Simulation summary

We ran r2SCAN+rVV10 on the (100) surface of NaNO2 in Imm2 and found that its surface energy is 0.3 J/m2.
We ran r2SCAN+rVV10 on the (121) surface of BeVF4 in Cmcm and found that its surface energy is 0.8 J/m2.
When the (11-20) surface of LaGdAl2O6 in R32 is calculated with r2SCAN, the surface energy is 1.5 J/m2.
We ran r2SCAN on the (12-32) surface of CaTiO3 in R-3c and found that its surface energy is 1.3 J/m2.
When the (001) surface of ordered Sr0.5Ca0.5MnBiH in P4mm is calculated with r2SCAN (remark: may be polar), the surface energy is 1.1 J/m2.
When the (110) surface of KMg2BiSe in P2_1/c is calculated with r2SCAN+rVV10, the surface energy is 0.5 J/m2.
When the (100) surface of ReAsSe in Pmn21 is calculated with r2SCAN+rVV10, the surface energy is 1.2 J/m2.
We ran PBEsol on the (101) surface of Ga in Pnnm and found that its surface energy is 0.4 J/m2. In the lab, Ga (Cmce) shows a mean surface energy of 0.77 J/m² (293 K).
We ran r2SCAN on the (11-1) surface of GeB2As4O11 in C2 and found that its surface energy is 0.6 J/m2.
We ran r2SCAN+rVV10 on the (230) surface of Na2CdSnS4 in Pmn2_1 and found that its surface energy is 0.3 J/m2.
When the (0001) surface of TlIn2I3 in P-3m1 is calculated with r2SCAN+rVV10, the surface energy is 0.2 J/m2.
When the (41-1) surface of Mg2Ti3O8 in P1 is calculated with r2SCAN, the surface energy is 1.3 J/m2.